Simulation summary

Within r²SCAN+rVV10, the etch step *AlF + HF(g) → *AlF-F + H (on 1 O) (HF splitting its H-F bond) on amorphous Al2O3 with 7.2 F per nm² (at a site with one Al that starts bonded to F at 1.78, O at 1.80, O at 1.88, O at 1.88 and O at 1.88 Å, 1.11 nm² cell) (remark: a surface atom is also pulled from its site; one patch of a glass that a learned potential made; one site of one small amorphous model; the surface is metastable, as it has a lower form; charges from the smooth valence density) is found to have a Bader charge summed over all atoms from the incoming gas in the adsorbed-product configuration of -0.18 e. gaseous SiH3(SiMe3) (name: (trimethylsilyl)silane) was studied in ωB97M-V without VV10//ωB97X-D3(BJ) (remark: not checked against measurements), where its mean static electronic polarizability ⟨α⟩ equals 14.5 Å3. Heusler Pd2ScAl (Fm-3m) (r2SCAN structure) was studied in r²SCAN + spin-orbit coupling + Boltzmann transport with a constant mean free path (remark: the same calculation in r2SCAN missed its lab check; the lattice has imaginary phonons at 295 K in one or more functionals), where its ordinary R_H at 295 K (low-field limit, negative if electron-like) equals 1.19 ×10⁻¹⁰ m³/C. Within DD-PBE0 on HSE06 geometries, an interstitial tantalum atom (Ta_i) in beta-Si3N4 (P63/m) (charge +2, spin 3/2, about S6 symmetry, nucleus: Si with 4 N at 1.72 to 1.74 Å, 4.55 Å from the atom with the most spin, mean of 6 alike) (remark: the isotropic part lacks core polarization) is found to have an isotropic ²⁹Si hyperfine parameter A_iso of -0.40 MHz and an anisotropic HF interaction constant b for ²⁹Si (defined by A∥ = a + 2b) of 0.12 MHz.